Relaxed structures from a DFT study of Bi on As's site in Ga7AlAs8 (F-43m)

They can include metastable forms and reference structures, such as a clean host or a free molecule. Learned potentials proposed many of the starting structures, and made any amorphous part.

A periodic cell (Al4As31BiGa28), relaxed in r2SCAN:
64
Lattice="0 11.3396 0 -11.3396 0 0 0 0 11.3396" pbc="T T T"
As -7.089 1.386 1.375
As -1.415 1.42 1.408
As -9.953 4.25 1.376
As -4.219 4.259 1.383
As -7.08 7.121 1.383
As -1.414 7.095 1.412
As -9.92 9.924 1.409
As -4.243 9.924 1.41
Ga -5.569 2.733 2.726
Ga -8.601 5.769 2.725
Ga -8.503 0.002 2.829
Ga -11.337 2.836 2.829
Ga -2.827 5.675 2.83
Ga -5.664 8.514 2.83
Ga -0.011 8.523 2.828
Ga -2.813 11.326 2.827
As -9.961 1.379 4.249
As -4.22 1.384 4.249
Bi -7.075 4.262 4.246
As -1.413 4.256 4.247
As -9.953 7.117 4.25
As -4.223 7.116 4.245
As -7.084 9.926 4.246
As -1.407 9.931 4.246
Ga -8.602 2.738 5.749
Ga -2.825 2.836 5.661
Ga -0.002 5.673 5.669
Ga -8.503 8.513 5.662
Ga -2.815 8.526 5.656
Ga -5.666 11.337 5.668
Al -0.015 11.324 5.679
Al -5.553 5.785 5.789
As -7.085 1.395 7.108
As -1.414 1.422 7.086
As -9.944 4.254 7.109
As -4.208 4.25 7.118
As -7.089 7.128 7.117
As -1.415 7.097 7.084
As -9.917 9.925 7.085
As -4.242 9.925 7.086
Ga -2.832 0.009 8.502
Ga -5.664 2.837 8.503
Ga -0.007 2.836 8.513
Ga -8.504 5.676 8.505
Ga -2.811 5.676 8.52
Ga -11.33 8.506 8.501
Ga -5.664 8.527 8.518
Ga -8.501 11.331 8.512
As -9.924 1.414 9.919
As -4.254 1.414 9.924
As -7.085 4.255 9.915
As -1.409 4.254 9.916
As -9.926 7.086 9.925
As -4.25 7.09 9.921
As -7.084 9.93 9.916
As -1.415 9.922 9.915
Ga 0.001 0 11.335
Ga -8.503 2.837 11.327
Ga -2.818 2.84 11.314
Ga -5.669 5.671 11.331
Al -0.018 5.672 11.325
Ga -8.5 8.522 11.314
Ga -2.832 8.506 11.334
Al -5.666 11.322 11.324

A periodic cell (Al4As31BiGa28), relaxed in r2SCAN:
64
Lattice="0 11.3396 0 -11.3396 0 0 0 0 11.3396" pbc="T T T"
Ga -5.688 5.655 0.002
Al -0.007 5.659 0.005
Al -5.682 11.335 0.006
Ga -11.242 0.099 0.102
Ga -2.939 8.405 0.099
As -7.089 1.423 1.419
As -1.421 1.453 1.449
As -9.919 4.254 1.42
As -4.254 4.254 1.418
As -7.088 7.088 1.419
As -1.417 7.06 1.445
As -9.887 9.92 1.449
As -4.282 9.925 1.446
Ga -2.836 0.002 2.838
Ga -5.669 2.836 2.833
Ga -8.505 5.671 2.834
Ga -2.838 5.662 2.848
Ga -5.679 8.502 2.849
Ga 0 8.505 2.837
Ga -8.491 0.008 2.853
Ga -11.333 2.85 2.852
As -7.088 4.252 4.249
As -1.42 4.253 4.248
As -7.089 9.919 4.248
As -1.419 9.922 4.249
As -9.93 1.411 4.263
As -4.258 1.417 4.255
As -9.924 7.083 4.254
As -4.263 7.076 4.26
Ga -5.69 0 5.654
Ga -8.507 2.834 5.663
Ga -2.835 2.85 5.653
Al -5.677 5.663 5.674
Ga 0 5.651 5.654
Ga -8.492 8.505 5.653
Ga -2.838 8.504 5.658
Al -0.009 11.332 5.671
As -7.091 1.422 7.084
As -1.414 1.45 7.057
As -9.919 4.25 7.085
As -4.253 4.253 7.083
As -7.088 7.086 7.082
As -1.42 7.057 7.053
As -9.892 9.928 7.056
As -4.283 9.922 7.055
Ga -2.937 0.108 8.405
Ga -11.232 8.4 8.402
Ga -8.5 0 8.504
Ga -0.001 2.841 8.504
Ga -5.683 2.851 8.502
Ga -8.489 5.657 8.502
Ga -2.836 5.667 8.502
Ga -5.674 8.505 8.501
As -9.898 1.444 9.919
As -4.296 1.443 9.931
As -7.089 4.252 9.922
As -1.42 4.254 9.919
As -9.898 7.045 9.932
As -4.287 7.055 9.922
As -7.086 9.922 9.919
Bi -1.417 9.921 9.917
Ga -8.493 2.85 11.338
Ga -2.838 2.84 11.333
Ga -8.501 8.504 11.332

A periodic cell (Al8As63BiGa56), relaxed in r2SCAN:
128
Lattice="-11.3396 0 11.3396 0 11.3396 11.3396 -11.3396 11.3396 0" pbc="T T T"
Ga 0.001 0.001 0
Ga -2.838 2.835 0.001
As -1.417 1.418 1.417
As -4.254 4.254 1.42
As -7.085 7.085 1.42
As -9.921 9.923 1.418
Ga -2.839 0.003 2.834
Ga -5.672 2.836 2.835
Ga -8.504 5.668 2.834
Ga -11.337 8.501 2.834
Ga -2.834 5.656 2.853
Ga -5.683 8.506 2.852
As -12.755 9.925 4.244
As -4.257 1.421 4.253
As -7.087 4.254 4.253
As -1.41 4.254 4.252
As -9.919 7.084 4.254
As -4.257 7.084 4.255
As -7.086 9.93 4.251
As -9.925 12.755 4.256
Ga -2.834 2.854 5.654
Al -5.67 5.67 5.668
Ga -14.168 8.51 5.662
Ga -8.486 8.506 5.654
Ga -2.838 8.501 5.668
Al -11.343 11.335 5.665
As -7.085 1.421 7.084
As -9.918 4.254 7.085
As -4.257 4.255 7.082
As -12.756 7.056 7.056
As -7.085 7.083 7.081
As -1.417 7.087 7.087
As -15.623 9.922 7.056
As -9.89 9.925 7.053
As -4.252 9.923 7.088
As -12.755 12.789 7.051
As -7.088 12.757 7.088
As -9.922 15.591 7.089
Ga -11.232 8.402 8.4
Ga -14.278 11.447 8.399
Ga -8.505 0.003 8.5
Ga -11.338 2.835 8.501
Ga -5.683 2.853 8.505
Ga -14.17 5.663 8.508
Ga -8.486 5.656 8.505
Ga -2.839 5.668 8.5
Ga -17.017 8.51 8.509
Ga -5.671 8.501 8.501
Ga -8.5 11.334 8.508
Ga -11.347 14.18 8.509
As -9.921 1.419 9.923
As -12.756 4.247 9.923
As -7.087 4.253 9.929
As -15.624 7.056 9.921
As -9.892 7.054 9.923
As -4.253 7.087 9.923
As -18.435 9.925 9.923
Bi -12.761 9.921 9.924
As -7.077 9.925 9.922
As -1.417 9.923 9.922
As -15.625 12.788 9.925
As -9.889 12.791 9.922
As -4.254 12.756 9.924
As -12.755 15.604 9.923
As -7.087 15.593 9.914
As -9.925 18.426 9.924
Al -11.343 5.665 11.335
Ga -8.499 8.51 11.331
Ga -2.835 8.505 11.342
Al -17.015 11.336 11.335
Al -5.669 11.344 11.343
Ga -19.845 14.175 11.344
Ga -14.169 14.181 11.332
Ga -8.486 14.193 11.341
Ga -17.007 17.011 11.342
Al -11.335 17.01 11.344
Ga -5.686 16.992 11.338
Ga -8.505 19.84 11.341
Ga -14.281 8.399 11.448
Ga -11.234 11.444 11.443
As -9.924 4.256 12.755
As -12.754 7.053 12.787
As -7.088 7.089 12.755
As -15.625 9.926 12.788
As -9.889 9.921 12.79
As -4.253 9.925 12.756
As -18.423 12.755 12.754
As -12.758 12.788 12.787
As -7.085 12.759 12.758
As -15.59 15.591 12.757
As -9.92 15.593 12.759
As -12.754 18.426 12.755
Ga -8.504 5.668 14.174
Ga -11.347 8.509 14.18
Ga -19.845 11.346 14.173
Ga -14.17 11.334 14.18
Ga -8.486 11.341 14.192
Ga -22.674 14.174 14.173
Ga -17.012 14.175 14.174
Ga -11.339 14.192 14.191
Ga -14.176 17.015 14.173
Ga -17.005 19.843 14.172
As -9.923 7.088 15.591
As -12.756 9.925 15.602
As -7.087 9.914 15.591
As -15.592 12.758 15.591
As -9.921 12.759 15.592
As -18.426 15.594 15.593
As -12.764 15.593 15.591
As -15.592 18.428 15.595
Ga -17.008 11.342 17.011
Al -11.335 11.344 17.01
Ga -5.687 11.338 16.992
Ga -19.844 14.175 17.007
Ga -14.176 14.174 17.013
Ga -8.505 14.174 17.007
Ga -22.676 17.011 17.011
Al -17.008 17.01 17.009
Ga -11.341 16.992 16.992
Ga -19.846 19.843 17.013
As -9.923 9.925 18.426
As -12.755 12.756 18.424
As -15.592 15.595 18.426
As -18.423 18.427 18.425
Ga -11.337 8.506 19.843
Ga -14.174 11.343 19.844
Ga -17.005 14.174 19.842
Ga -19.845 17.015 19.842

A periodic cell (Al4As31BiGa28), relaxed in HSE06:
64
Lattice="0 11.3396 0 -11.3396 0 0 0 0 11.3396" pbc="T T T"
Ga -5.688 5.655 0.002
Al -0.007 5.659 0.005
Al -5.682 11.335 0.006
Ga -11.242 0.099 0.102
Ga -2.939 8.405 0.099
As -7.089 1.423 1.419
As -1.421 1.453 1.449
As -9.919 4.254 1.42
As -4.254 4.254 1.418
As -7.088 7.088 1.419
As -1.417 7.06 1.445
As -9.887 9.92 1.449
As -4.282 9.925 1.446
Ga -2.836 0.002 2.838
Ga -5.669 2.836 2.833
Ga -8.505 5.671 2.834
Ga -2.838 5.662 2.848
Ga -5.679 8.502 2.849
Ga 0 8.505 2.837
Ga -8.491 0.008 2.853
Ga -11.333 2.85 2.852
As -7.088 4.252 4.249
As -1.42 4.253 4.248
As -7.089 9.919 4.248
As -1.419 9.922 4.249
As -9.93 1.411 4.263
As -4.258 1.417 4.255
As -9.924 7.083 4.254
As -4.263 7.076 4.26
Ga -5.69 0 5.654
Ga -8.507 2.834 5.663
Ga -2.835 2.85 5.653
Al -5.677 5.663 5.674
Ga 0 5.651 5.654
Ga -8.492 8.505 5.653
Ga -2.838 8.504 5.658
Al -0.009 11.332 5.671
As -7.091 1.422 7.084
As -1.414 1.45 7.057
As -9.919 4.25 7.085
As -4.253 4.253 7.083
As -7.088 7.086 7.082
As -1.42 7.057 7.053
As -9.892 9.928 7.056
As -4.283 9.922 7.055
Ga -2.937 0.108 8.405
Ga -11.232 8.4 8.402
Ga -8.5 0 8.504
Ga -0.001 2.841 8.504
Ga -5.683 2.851 8.502
Ga -8.489 5.657 8.502
Ga -2.836 5.667 8.502
Ga -5.674 8.505 8.501
As -9.898 1.444 9.919
As -4.296 1.443 9.931
As -7.089 4.252 9.922
As -1.42 4.254 9.919
As -9.898 7.045 9.932
As -4.287 7.055 9.922
As -7.086 9.922 9.919
Bi -1.417 9.921 9.917
Ga -8.493 2.85 11.338
Ga -2.838 2.84 11.333
Ga -8.501 8.504 11.332

A periodic cell (Al4As31BiGa28), relaxed in DD-RSH-CAM:
64
Lattice="0 11.3396 0 -11.3396 0 0 0 0 11.3396" pbc="T T T"
Ga -8.493 2.85 -0.001
Ga -5.688 5.655 0.002
Al -0.007 5.659 0.005
Al -5.682 11.336 0.005
Ga -11.242 0.099 0.102
Ga -2.939 8.405 0.1
As -7.084 1.417 1.414
As -1.42 1.453 1.449
As -9.925 4.258 1.415
As -4.254 4.254 1.417
As -7.087 7.088 1.419
As -1.412 7.054 1.441
As -9.887 9.921 1.449
As -4.288 9.93 1.441
Ga -2.836 0.001 2.838
Ga -5.67 2.836 2.833
Ga -8.504 5.67 2.834
Ga -2.839 5.661 2.849
Ga -0.001 8.506 2.837
Ga -8.491 0.008 2.854
Ga -11.333 2.849 2.853
Ga -5.679 8.501 2.85
As -1.42 4.254 4.248
As -7.088 9.92 4.248
As -9.933 1.407 4.266
As -4.257 1.419 4.253
As -7.083 4.256 4.255
As -9.923 7.084 4.252
As -4.267 7.073 4.263
As -1.415 9.926 4.255
Ga -5.69 0.001 5.654
Ga -8.508 2.833 5.664
Ga -2.835 2.851 5.654
Al -5.677 5.663 5.674
Ga 0 5.651 5.654
Ga -8.492 8.505 5.654
Ga -2.839 8.504 5.659
Al -0.009 11.333 5.67
As -7.09 1.421 7.084
As -1.409 1.444 7.052
As -9.919 4.251 7.085
As -4.259 4.258 7.078
As -7.083 7.08 7.078
As -1.42 7.057 7.052
As -9.898 9.932 7.052
As -4.284 9.923 7.054
Ga -2.938 0.108 8.406
Ga -11.233 8.4 8.403
Ga -8.5 -0.001 8.504
Ga -0.003 2.841 8.504
Ga -5.684 2.85 8.502
Ga -8.49 5.657 8.503
Ga -2.836 5.666 8.502
Ga -5.675 8.505 8.501
As -9.897 1.445 9.918
As -4.299 1.44 9.934
As -7.088 4.252 9.922
As -1.415 4.258 9.926
As -9.901 7.042 9.935
As -4.285 7.056 9.921
As -7.081 9.927 9.925
Bi -1.417 9.921 9.917
Ga -2.839 2.839 11.334
Ga -8.501 8.503 11.333
